DFT results

Crystal, Case, Theory, Remark, "log10 of the reverse-reaction rate per second with zero-point vibrational energy correction, 125 °C", "log10 of the reverse-reaction rate per second with zero-point vibrational energy correction, 400 °C"
Si dangling bond back-bonded to two Si and one O near the HfSiO4/Si(001) interface, "0.6 Å into the Si from interface 2, the lower (001) face of Si against HfSiO4, total charge 0, reaction: Si• + H2O → Si-OH + H", r2SCAN + transition-state theory with a kT/h prefactor, "one path at one site in one model; the bonds that change differ from those named; the released atom ends up bonded, not free; the products have a lower arrangement; not checked against measurements", 4.8, 8.3
an N dangling bond (backed by two Si) near the interface of Si3N4 on Si(001), "4.4 Å into the amorphous Si3N4 from interface 1, total charge 0, reaction: N• + H2 → N-H + H", RPBE + transition-state theory with a kT/h prefactor, one path at one site in one model; the products have a lower arrangement; not checked against measurements, 10.5, 11.7
"threefold-coordinated Ge with two O and one Ge neighbours and an unpaired dangling bond, near the GeO2/Ge(001) interface (model 2)", "1.1 Å into the amorphous GeO2 from interface 1, total charge 0, reaction: Ge• + HF → Ge-F + H", HSE06 + transition-state theory with a kT/h prefactor, "one path at one site in one model; a route with other bond changes is lower; an end point may not be fully relaxed; more than one step, with one saddle converged; not checked against measurements", 3.6, 7.6
"As dangling-bond centre with one As, one Ga and one In neighbour near the interface of Al2O3 and As-terminated In0.5Ga0.5As(001)", "1.3 Å into the In0.5Ga0.5As from interface 1, the upper As-terminated (001) face of In0.5Ga0.5As against Al2O3, total charge +1, reaction: As-H + H on an anion → bare As + H2", HSE06 + transition-state theory with a kT/h prefactor, one path at one site in one model; not checked against measurements, -1.4, 4.6